Calculations on SrAu$_2$In$_2$ (Pnma, no. 62) (r2SCAN structure, axes b < a < c) with hybrid DFT (HSE06) yield a ballistic-limit conductance per cross-sectional area, current crossing the (001) plane of 0.290 ×10¹⁵ S/m², a ballistic-limit conductance per cross-sectional area, current crossing the (100) plane of 0.330 ×10¹⁵ S/m², a ballistic-limit conductance per cross-sectional area, current crossing the (010) plane of 0.447 ×10¹⁵ S/m², a ballistic-limit conductance per cross-sectional area, current crossing the (110) plane of 0.428 ×10¹⁵ S/m², a ballistic-limit conductance per cross-sectional area, current crossing the (101) plane of 0.324 ×10¹⁵ S/m² and a ballistic-limit conductance per cross-sectional area, current crossing the (011) plane of 0.434 ×10¹⁵ S/m². Calculations on Al$_6$Re (Cmcm, no. 63) (r2SCAN structure, axes b < a < c) with DFT (r2SCAN) yield a ballistic-limit conductance per cross-sectional area, current crossing the (001) plane of 0.318 ×10¹⁵ S/m², a ballistic-limit conductance per cross-sectional area, current crossing the (100) plane of 0.190 ×10¹⁵ S/m², a ballistic-limit conductance per cross-sectional area, current crossing the (010) plane of 0.288 ×10¹⁵ S/m², a ballistic-limit conductance per cross-sectional area, current crossing the (110) plane of 0.242 ×10¹⁵ S/m², a ballistic-limit conductance per cross-sectional area, current crossing the (101) plane of 0.244 ×10¹⁵ S/m² and a ballistic-limit conductance per cross-sectional area, current crossing the (011) plane of 0.285 ×10¹⁵ S/m². With hybrid DFT (HSE06), we obtain for ZrP2 (Pnma) (r2SCAN structure, axes b < a < c) a ballistic-limit conductance per cross-sectional area, current crossing the (111) plane of 0.140 ×10¹⁵ S/m². Calculations on LaRh$_3$ (R$\bar{3}$m, no. 166) (r2SCAN structure) with r2SCAN+SOC yield a ballistic-limit conductance per cross-sectional area, current crossing the (0001) plane of 0.502 ×10¹⁵ S/m², a ballistic-limit conductance per cross-sectional area, current crossing the (10$\bar{1}$0) plane of 0.599 ×10¹⁵ S/m², a ballistic-limit conductance per cross-sectional area, current crossing the (11$\bar{2}$0) plane of 0.613 ×10¹⁵ S/m² and a ballistic-limit conductance per cross-sectional area, current crossing the (10$\bar{1}$1) plane of 0.594 ×10¹⁵ S/m². Calculations on titanium mononitride (TiN) with hybrid DFT (HSE06) (remark: not checked against measurements) yield a ballistic-limit conductance per cross-sectional area, current crossing the (001) plane of 1.14 ×10¹⁵ S/m², a ballistic-limit conductance per cross-sectional area, current crossing the (110) plane of 1.27 ×10¹⁵ S/m², a ballistic-limit conductance per cross-sectional area, current crossing the (111) plane of 1.33 ×10¹⁵ S/m² and a ballistic conductance per area, mean over all planes of 1.26 ×10¹⁵ S/m². Calculations on NiRhAs (P4/nmm) (r2SCAN structure) with LAK yield a ballistic-limit conductance per cross-sectional area, current crossing the (001) plane of 0.218 ×10¹⁵ S/m², a ballistic-limit conductance per cross-sectional area, current crossing the (100) plane of 0.287 ×10¹⁵ S/m², a ballistic-limit conductance per cross-sectional area, current crossing the (110) plane of 0.260 ×10¹⁵ S/m², a ballistic-limit conductance per cross-sectional area, current crossing the (101) plane of 0.266 ×10¹⁵ S/m² and a ballistic-limit conductance per cross-sectional area, current crossing the (111) plane of 0.256 ×10¹⁵ S/m². Calculations on La$_3$Ta$_2$N$_6$ (I4/mmm, no. 139) (r2SCAN structure) with DFT (r2SCAN) yield a ballistic-limit conductance per cross-sectional area, current crossing the (001) plane of 0.0293 ×10¹⁵ S/m², a ballistic-limit conductance per cross-sectional area, current crossing the (100) plane of 0.238 ×10¹⁵ S/m², a ballistic-limit conductance per cross-sectional area, current crossing the (110) plane of 0.253 ×10¹⁵ S/m², a ballistic-limit conductance per cross-sectional area, current crossing the (101) plane of 0.233 ×10¹⁵ S/m² and a ballistic-limit conductance per cross-sectional area, current crossing the (111) plane of 0.251 ×10¹⁵ S/m². With DFT-PBEsol, we obtain for Sc$_2$Ir (Fd$\bar{3}$m, no. 227) (r2SCAN structure) a ballistic-limit conductance per cross-sectional area, current crossing the (001) plane of 0.246 ×10¹⁵ S/m², a ballistic-limit conductance per cross-sectional area, current crossing the (110) plane of 0.250 ×10¹⁵ S/m² and a ballistic-limit conductance per cross-sectional area, current crossing the (111) plane of 0.248 ×10¹⁵ S/m². With DFT-PBEsol, we obtain for K$_3$Hg$_{11}$ (Immm, no. 71) (r2SCAN structure, axes a < b < c) a ballistic-limit conductance per cross-sectional area, current crossing the (001) plane of 0.249 ×10¹⁵ S/m², a ballistic-limit conductance per cross-sectional area, current crossing the (100) plane of 0.278 ×10¹⁵ S/m², a ballistic-limit conductance per cross-sectional area, current crossing the (010) plane of 0.238 ×10¹⁵ S/m², a ballistic-limit conductance per cross-sectional area, current crossing the (110) plane of 0.273 ×10¹⁵ S/m², a ballistic-limit conductance per cross-sectional area, current crossing the (101) plane of 0.282 ×10¹⁵ S/m² and a ballistic-limit conductance per cross-sectional area, current crossing the (011) plane of 0.252 ×10¹⁵ S/m². Calculations on Rh$_3$P$_2$ (P$\bar{4}$m2, no. 115) (r2SCAN structure) with LAK (remark: the lattice has imaginary phonons at 295 K in one or more functionals) yield a ballistic-limit conductance per cross-sectional area, current crossing the (001) plane of 0.522 ×10¹⁵ S/m², a ballistic-limit conductance per cross-sectional area, current crossing the (100) plane of 0.481 ×10¹⁵ S/m², a ballistic-limit conductance per cross-sectional area, current crossing the (110) plane of 0.463 ×10¹⁵ S/m², a ballistic-limit conductance per cross-sectional area, current crossing the (101) plane of 0.477 ×10¹⁵ S/m² and a ballistic-limit conductance per cross-sectional area, current crossing the (111) plane of 0.462 ×10¹⁵ S/m². Calculations on Rh$_2$Sb (Pnma, no. 62) (r2SCAN structure, axes b < a < c) with LAK yield a ballistic-limit conductance per cross-sectional area, current crossing the (111) plane of 0.358 ×10¹⁵ S/m². Calculations on rammelsbergite (NiAs2) (Pnnm) (r2SCAN structure, axes c < a < b) with hybrid DFT (HSE06) yield a ballistic-limit conductance per cross-sectional area, current crossing the (001) plane of 0.439 ×10¹⁵ S/m², a ballistic-limit conductance per cross-sectional area, current crossing the (100) plane of 0.378 ×10¹⁵ S/m², a ballistic-limit conductance per cross-sectional area, current crossing the (010) plane of 0.396 ×10¹⁵ S/m², a ballistic-limit conductance per cross-sectional area, current crossing the (110) plane of 0.392 ×10¹⁵ S/m², a ballistic-limit conductance per cross-sectional area, current crossing the (101) plane of 0.445 ×10¹⁵ S/m² and a ballistic-limit conductance per cross-sectional area, current crossing the (011) plane of 0.436 ×10¹⁵ S/m². Calculations on vanadium metal (V) (Im$\bar{3}$m, no. 229) with DFT (r2SCAN) (remark: not checked against measurements) yield a ballistic-limit conductance per cross-sectional area, current crossing the (001) plane of 2.19 ×10¹⁵ S/m², a ballistic-limit conductance per cross-sectional area, current crossing the (110) plane of 2.10 ×10¹⁵ S/m², a ballistic-limit conductance per cross-sectional area, current crossing the (111) plane of 2.10 ×10¹⁵ S/m² and a ballistic conductance per area, mean over all planes of 2.13 ×10¹⁵ S/m². With DFT-PBEsol, we obtain for Ca2Ni3Ge2 (Pmma) (r2SCAN structure, axes b < c < a) a ballistic-limit conductance per cross-sectional area, current crossing the (111) plane of 0.458 ×10¹⁵ S/m². Calculations on orthorhombic TiNiSi (r2SCAN structure, axes b < a < c) with DFT (r2SCAN) yield a ballistic-limit conductance per cross-sectional area, current crossing the (111) plane of 0.0752 ×10¹⁵ S/m². With DFT (r2SCAN), we obtain for Ta$_3$AlC$_2$ MAX phase (r2SCAN structure) a ballistic-limit conductance per cross-sectional area, current crossing the (0001) plane of 0.0823 ×10¹⁵ S/m², a ballistic-limit conductance per cross-sectional area, current crossing the (10$\bar{1}$0) plane of 0.0992 ×10¹⁵ S/m², a ballistic-limit conductance per cross-sectional area, current crossing the (11$\bar{2}$0) plane of 0.100 ×10¹⁵ S/m² and a ballistic-limit conductance per cross-sectional area, current crossing the (10$\bar{1}$1) plane of 0.0990 ×10¹⁵ S/m².